DFT results

We ran LAK on r2SCAN geometries on an O atom (bonded to 1 In, 1 Ga and 2 Zn; to 1 Ga and 2 Zn without the defect; 2.64 Å from the defect) at two interstitial H from a split H2 (charge 0; as one H on metal and a hydroxyl; the metals nearest to either H are Zn at 1.7 Å, Zn at 1.8 Å, Zn at 2.2 Å, In at 2.6 Å and In at 2.8 Å) in amorphous In-Ga-Zn oxide (In:Ga:Zn = 2:1:3) (remark: such values missed their lab check; a learned potential made the glass) and found that its oxygen-17 quadrupolar coupling C_Q is -1.94 MHz.
We ran r2SCAN+rVV10 on the band of the antisymmetric deformation of CH3 bonded to Si (6 modes per cell) at the reacting site after the step O-H* + SiMe3(NMe2) → O-SiMe3* + HNMe2 on TiN(111), with a full layer of O in the places of the next N, and H on one O in three (0.9 nm² cell) (remark: not checked against measurements; an idealized termination; the product may have lower forms) and found that its per-cell infrared absorption intensity for light polarized normal to the surface is 12 km/mol.
We ran HSE06//r2SCAN+rVV10 on a single Cr adatom on Si(111), with one Cl on each top Si atom (remark: the same calculation in r2SCAN+rVV10 missed its lab check on barriers; the adatom is metastable, as it's lower once it enters or rearranges the surface; the program warned about an electronic state) and found that its E<sub>d</sub> (hopping, easiest direction) is 0.089 eV.
We ran r2SCAN+rVV10 on the band of the O-H stretch of hydrogen-bonded OH bonded to two Hf (the higher in wavenumber of 2 such; one mode per cell) at the reacting site after the step O-H* + O-HfCl3* → (O)2HfCl2* + HCl (earlier: HfCl4 binds at O-H and loses Cl as HCl) on a-HfO<sub>2</sub> surface at a coverage of 6.7 OH/nm² (cell area 1.2 nm²) (remark: such values missed their lab check in r2SCAN+rVV10; one small patch, and a learned potential made the glass; the product may have lower forms) and found that its harmonic wavenumber is 3660 cm^-1 and its harmonic wavenumber after deuteration (H → D) is 2663 cm^-1.
We ran RPBE on diffusion of the Si<sub>Ni</sub>-V<sub>Ni</sub> complex in fcc Ni (path: the lowest for long-range travel) (remark: a rival form or path lies close; this method missed its lab check) and found that its E<sub>m</sub>(ΔV/V<sub>0</sub> = -1.5%, hydrostatic strain) is 0.932 eV, its E<sub>m</sub>(ΔV/V<sub>0</sub> = +1.5%, hydrostatic strain) is 0.869 eV, its activation energy for migration in the most favorable orientation, (111) biaxial strain of -2% is 0.915 eV, its activation energy for migration in the most favorable orientation, (111) biaxial strain of +2% is 0.824 eV, its E<sub>m</sub> under [100] uniaxial stress at -1% strain (most favourable orientation) is 0.881 eV and its E<sub>m</sub> under [100] uniaxial stress at +1% strain (most favourable orientation) is 0.836 eV.
We ran rev-vdW-DF2 on an ordered monolayer of the silanetriol C12H28O3Si (O-H* + R-Si(OH)3 → O-Si(OH)2R* + H2O, R = dodecyl) on hydroxylated monoclinic ZrO<sub>2</sub>(-111) with 4.5 bridging OH per nm² (grafting density 2.25 molecules/nm², 1 per simulation cell) (remark: not checked against measurements; the silanes aren't cross-linked; protons moved, so the layer isn't quite the equation's product; includes a rearrangement of the surface) and found that its monolayer formation energy per molecule from the uncoated substrate and the vapor (negative values favorable) is -2.32 eV and its grafting energy per unit area from the vapour onto the ungrafted surface (negative = favourable) is -5.2 eV/nm².
When an O atom (bonded to 2 Ga and 1 Zn; 2.79 Å from the defect) at an O vacancy holding one H (charge +1; as H on metal; the missing O was bonded to 2 Ga and 1 Zn; nearest metals Ga at 1.8 Å, Ga at 2.7 Å, Zn at 3.0 Å, Zn at 3.5 Å and Ga at 3.6 Å) in a-GaZnO (Ga:Zn = 1:1) is calculated with HSE06 on r2SCAN geometries (remark: such values missed their lab check; a learned potential made the glass), the oxygen-17 quadrupolar coupling C_Q is 5.25 MHz.
We ran DD-RSH-CAM on interstitial Fe in 2H-MoTe2 [P63/mmc] (remark: a lower state may be missing; this method missed its lab check) and found that its highest stable defect charge state is 2 e and its lowest stable charge state is -1 e.